Computed values

With WC, we obtain for K2SF2Cl4 [I4/mmm] (remark: doubtful) an electron effective mass of 0.89 m_e. Calculations on Hf3ZrO8 [R-3m] with r2SCAN yield an electron effective mass of 1.27 m_e. Calculations on BeK2SiTeSe3 [P1] with r2SCAN yield an electron effective mass of 1.18 m_e. Calculations on potassium thallium oxide (KTlO) [C2/m] ([100] axis strained uniaxially by -0.8%) with GLLB-SC yield an electron effective mass of 0.49 m_e. Calculations on Au2HfS2Se [C2/m] with r2SCAN yield an electron effective mass of 0.54 m_e. With WC, we obtain for rock-salt barium oxide [Fm-3m] (+3% shear deformation between [001] and [110]) (remark: doubtful) an electron effective mass of 0.50 m_e. Experiment gives unstrained BaO (phase not stated) an electron mass of 0.86 m_e (500 to 700 K, polaron, Hall mobility). With WC, we obtain for ordered Cd0.8Zn0.2S0.8Te0.2 [Imm2] an electron effective mass of 0.10 m_e. Calculations on HfO2 [Pmn21] (+1.12% shear strain between [100] and [010]) with HSE06 (remark: doubtful) yield an electron effective mass of 1.05 m_e. Calculations on magnesium bismuth oxide (MgBi2O4) [C2/m] with PBEsol (remark: doubtful) yield an electron effective mass of 0.69 m_e. With rev-vdW-DF2, we obtain for Mo2VReS8 [Imm2] (+1.2% biaxial strain in the (010) plane) an electron effective mass of 0.77 m_e. With rVV10, we obtain for C18H16N2O4 [P-1] (remark: doubtful) an electron effective mass of 2.89 m_e. With LDA, we obtain for carbon dioxide (CO2) [Pnma] an electron effective mass of 1.07 m_e.